Ge5Si9 (R3m), neutral Ge vacancy (site 2 of 5), 42-atom cell / DFT (PBE) / calculated gap between filled and empty levels: 0.000 eV
ordered Sn0.5Ge0.5S0.5Se1.5 (P3m1, No. 156), Ta atom occupying a Sn lattice site (TaSn), -1.6% (0001) epitaxial strain, dopant fraction 1/4 / DFT-LDA / calculated gap between filled and empty levels: 0.000 eV
HfSeTe, S atom occupying a Se lattice site (SSe) in a sheet, 1 in every 12 substituted / DFT (PBEsol) / calculated gap between filled and empty levels: 0.000 eV
stannite Cu2CdSnS4 (I-42m), Se substituting for S, 1 in 16 / r2SCANh / calculated gap between filled and empty levels: 0.888 eV
MoSSe (P-1), Sn substituting for Mo (site 1 of 2), 1 in 8 / PBE0 / calculated gap between filled and empty levels: 0.993 eV
CsRb4Ca2As3 (I4/mmm, No. 139), neutral As monovacancy (VAs) (4-fold site), supercell size: 30 atoms / DFT-LDA / calculated gap between filled and empty levels: 0.000 eV
ordered Ge0.75Si0.25 (Cm, No. 8), neutral Ge monovacancy (VGe) (site 1 of 9), supercell size: 36 atoms / r2SCAN+rVV10 / calculated gap between filled and empty levels: 0.000 eV
ordered In0.5Ga0.5Se0.5Te0.5 (P3m1, No. 156) / DFT-LDA / calculated gap between filled and empty levels: 0.066 eV
NbP2 (C2/m) / PBE0 / calculated gap between filled and empty levels: 0.000 eV
Mg3Zn2HgO6 (C2, No. 5), N atom occupying an O lattice site (NO) (site 2 of 3), 1 in every 18 substituted / PBE+D3 / calculated gap between filled and empty levels: 0.387 eV
Ti3SnSe8, sheet / GFN1-xTB (tight binding) / calculated gap between filled and empty levels: 0.000 eV
Sn5SiGe6 (P31m) / PBE+rVV10L / calculated gap between filled and empty levels: 0.175 eV